DFT results

reaction Al(C2H5)2(Cp)* → Al(C2H5)(Cp)* + C2H5* on Al/Ni-terminated NiAl(110)
functional: rev-vdW-DF2
Al-C distance in the transition state (breaking bond): 2.58 Å
magnitude of the transition state's imaginary frequency (rigid slab): 55 cm-1
net Bader charge on the adsorbate in the transition state: -0.13 e
zero-point correction to the forward barrier: 0.03 eV

surface step Al(C2H5)3Cl* + Ti(CH3)Cl2* → Al(C2H5)2Cl* + Ti(C2H5)(CH3)Cl2* on the aluminum-terminated (110) face of Al3Ti
functional: rev-vdW-DF2
remark: the saddle is only one stage's, and another may be higher; the barrier may be too low, as DFT didn't follow the whole path; DFT didn't follow the whole path
Al-C distance in the transition state (breaking bond): 2.54 Å
C-Ti distance in the transition state (forming bond): 2.30 Å
magnitude of the transition state's imaginary frequency (rigid slab): 34 cm-1
net Bader charge on the adsorbate in the transition state: -1.69 e
zero-point correction to the forward barrier: 0.02 eV